An ordered monolayer of the alcohol C8H18O (R-OH → RO* + H*, R = octyl, H* on a surface anion) on anatase-type TiO₂ with a clean exposed (101) plane (5.17 molecules/nm², 2 per cell) was studied in rev-vdW-DF2 (remark: not checked against measurements; protons moved, so the layer isn't quite the equation's product), where its SAM formation energy per molecule vs the unfunctionalized surface and gas-phase precursor (negative if exothermic) equals -1.54 eV and its energy change per unit area on reaction of the gas with the uncoated surface (negative if energy is released) equals -8.0 eV/nm². Within DFT-r2SCAN, an In atom (neighbours O at 2.06, 2.09, 2.12, 2.15 and 2.17 Å; nearest metal In at 3.23 Å; 3.88 Å from the defect) at interstitial H (charge +1; as a hydroxyl; nearest metals Ga at 2.4 Å, In at 2.6 Å, In at 2.9 Å, In at 3.1 Å and In at 3.3 Å) in a-In–Ga–Zn–O with cation ratio In:Ga:Zn = 10:1:1 (remark: not checked against measurements; a learned potential made the glass; includes a lasting rearrangement of the glass; without the cell's charged background, about 0.2 eV higher per unit of positive charge; with the core hole its sign may differ) is found to have an initial-state In 1s core-level binding energy shift relative to the In average in the defect-free film of 0.13 eV and a change in the atom's initial-state In 1s binding energy on introducing the defect of 0.61 eV. A Zn atom (bonded to 5 O; 3.36 Å from the defect) at an O vacancy holding one H (charge +1; as H on metal; the missing O was bonded to 2 In and 1 Zn; nearest metals In at 1.8 Å, Zn at 1.9 Å, In at 2.1 Å, In at 3.3 Å and Zn at 3.4 Å) in a-In–Ga–Zn–O with cation ratio In:Ga:Zn = 3:1:1 was studied in DFT-r2SCAN (remark: not checked against measurements; a learned potential made the glass; includes a lasting rearrangement of the glass; without the cell's charged background, about 0.2 eV higher per unit of positive charge; with the core hole its sign may differ), where its initial-state Zn 1s core-level binding energy shift relative to the Zn average in the defect-free film equals -0.11 eV and its change in the atom's initial-state Zn 1s binding energy on introducing the defect equals 0.09 eV. Within RPBE on rescaled r2SCAN geometries, a pair of substitutional aluminum (replacing copper) and interstitial nitrogen atoms in Cu (Fm3̄m) (supercell of 108 sites, pair distance 4.05 Å, 1 shared host neighbour, N with 6 neighbouring Cu) (remark: not checked against measurements) is found to have a binding energy E_b (positive values indicate an attractive interaction) of 0.018 eV.